Calculated properties

## cubic Y2CoZn (Fm-3m, no. 225), nickel replacing cobalt, 1 out of 8
AM05 results
remark: doubtful: it includes the strain energy of another functional's geometry
substitution energy: -0.55 eV

## monoclinic Sr3Al2As4 (C2/c, no. 15), nickel replacing aluminum, 1 out of 8
r²SCAN+rVV10 results
remark: doubtful: it includes the strain energy of another functional's geometry
substitution energy: 2.20 eV

## rhombohedral K3WO3F3 (R3, no. 146), rubidium replacing potassium (site 2 of 3), 1 out of 12
vdW-DF3-opt1 results
remark: doubtful: it includes the strain energy of another functional's geometry
substitution energy: 0.24 eV

## ZrTi5C6 (P4/mmm), B substituting for C (site 3 of 4), 1 in 24
hybrid DFT (HSE06) results
substitution energy: 1.67 eV

## rhombohedral TeO3 (R-3c, no. 167), calcium replacing tellurium, 1 out of 8
DFT (PBEsol) results
substitution energy: 2.88 eV

## monoclinic Sn2Mo2S7Te (Cm, no. 8), tantalum replacing molybdenum, 1 out of 6
PET-OMat-S (machine-learned potential) results
substitution energy: -1.00 eV

## cubic Mg2Pt6B (Fm-3m, no. 225), calcium replacing magnesium, 1 out of 8
r²SCAN+SOC results
remark: doubtful: it includes the strain energy of another functional's geometry
substitution energy: -0.37 eV

## tetragonal HfNbMn2 (P4/mmm, no. 123), tungsten replacing niobium, 1 out of 8
DFT (PBEsol) results
substitution energy: 0.04 eV

## orthorhombic Y2Rh3PdGa4 (C222, no. 21), zirconium replacing yttrium, 1 out of 6
DFT (PBEsol) results
substitution energy: 1.14 eV

## cubic MnNi3S4 (P-43m, no. 215), selenium replacing sulfur, 1 out of 16
DFT (r2SCAN) results
substitution energy: 0.39 eV

## monoclinic HgZnSSe (Cm, no. 8), tellurium replacing sulfur (next to 1 Hg and 3 Zn), 1 out of 9
hybrid DFT (HSE06) results
substitution energy: 0.24 eV

## Ba2IrO4 (I4/mmm), S substituting for O (next to 1 Ir), 1 in 20
DFT (PBEsol) results
substitution energy: 2.05 eV

## cubic Y2Ni2O7 (Fd-3m, no. 227), sulfur replacing oxygen (next to 2 Ni), 1 out of 28
vdW-DF results
remark: doubtful: it includes the strain energy of another functional's geometry
substitution energy: 3.27 eV

## trigonal Sc2ZrN3 (P-3m1, no. 164), titanium replacing zirconium, 1 out of 4
DFT (PBEsol) results
substitution energy: 0.35 eV

## orpiment (As2S3), antimony replacing sulfur (site 1 of 3), 1 out of 24
MACE-MPA-0+D3(BJ) (machine-learned potential) results
remark: doubtful: it relaxed to a cell whose proportions differ from the given one's by over 8%
substitution energy: 1.16 eV

## wurtzite MgTe, iron replacing magnesium, 1 out of 24
SevenNet-0 (machine-learned potential) results
substitution energy: 2.38 eV